Simulation summary

* SiMe2Cl2 adsorbed on β-Si3N4(0001) with 6.0 NH2 and 6.0 NH per nm², 0.67 intact molecules per nm²: r²SCAN+rVV10 shortest nonbonded distance from adsorbate Cl to surface H 2.66 Å, largest change in Si-Cl bond length on adsorption 0.020 Å
* TiCl4 adsorbed on 4H-SiC(000-1), with one H on each top C atom, coverage 1.02 per nm², intact: r²SCAN+rVV10 (remark: the gap nearly closes, so it's sensitive to the cell and method) shortest nonbonded distance from adsorbate Cl to surface H 2.88 Å, largest change in Ti-Cl bond length on adsorption 0.010 Å